Calculated properties

At the r2SCAN level, the (110) surface of Sc5Te4 in I4/m shows a work function of 3.3 eV. At the r2SCAN level, Hf<sub>3</sub>Ir<sub>2</sub>In<sub>3</sub> in P-62m, hexagonal shows a V/N of 20 Å^3/atom. According to r2SCAN, Mn<sub>2</sub>VGe(210) surface in Fm-3m, cubic has a work function of 4.0 eV. According to r2SCAN+rVV10, Rb<sub>2</sub>Mg<sub>2</sub>S<sub>3</sub> in C2/m, monoclinic has a modulus of rigidity (G) of 16 GPa and a tensile modulus of 40 GPa. At the r2SCAN level, RhAl<sub>2</sub> in Fd-3m, cubic shows a density of 5.84 g/cc, an E<sub>compound</sub> − E<sub>competing</sub> phases of 33 meV atom⁻¹, a cohesive energy (E<sub>coh</sub>) of 5.05 eV atom⁻¹ and an electronic density of states at the Fermi level N(E<sub>F</sub>) of 0.37 per eV per atom. At the diffusion Monte Carlo on cohesion (with LDA's fixed nodes, against r2SCAN+rVV10) level, ZrNI in R-3m shows a ΔE<sub>coh</sub> (DMC − DFT) of -0.02 eV atom⁻¹. At the r2SCAN level, CaLaCrTiO6 in Pc shows a modulus of rigidity (G) of 103 GPa and a tensile modulus of 262 GPa. According to r2SCAN, NaCaP in P-62m has a modulus of rigidity (G) of 35 GPa and a tensile modulus of 83 GPa. At the r2SCAN level, LiCa<sub>2</sub>Si<sub>2</sub> in P4/mbm, tetragonal shows a V/N of 24 Å^3/atom. According to PBEsol, NbCrGe in P-62m has a modulus of rigidity (G) of 105 GPa and a tensile modulus of 272 GPa. According to G0W0 with spin-orbit coupling, YIn(PO4)2 in I-4m2 has a calculated band gap of 6.4 eV. At the r2SCAN level, SrCaGe(100) surface in Pnma, orthorhombic shows a valence band maximum below the vacuum level of 2.2 eV. At the r2SCAN level, CdBeO2 in I-42d shows a density of 6.15 g/cc, an E<sub>compound</sub> − E<sub>competing</sub> phases of 108 meV atom⁻¹ and a cohesive energy (E<sub>coh</sub>) of 4.65 eV atom⁻¹. According to r2SCAN, TaV5C4 in C2/m has a modulus of rigidity (G) of 122 GPa and a tensile modulus of 314 GPa. According to r2SCAN, Gd<sub>3</sub>BiO<sub>3</sub> in C2/m, monoclinic has a V/N of 20 Å^3/atom. At the r2SCAN+DMFT at 600 K with a fixed double counting level, Fe<sub>5</sub>Ni<sub>2</sub> in C2/m, monoclinic (double counting: fixed, bands: r2scan, kelvin: 600) shows a DMFT magnetic-ion character of the band-edge states (lesser of the two edge values, 0 if there is no gap or a broad band defines it) of 0.00 % and a DMFT lasting moment m averaged over the Fe sites of 1.93 μB.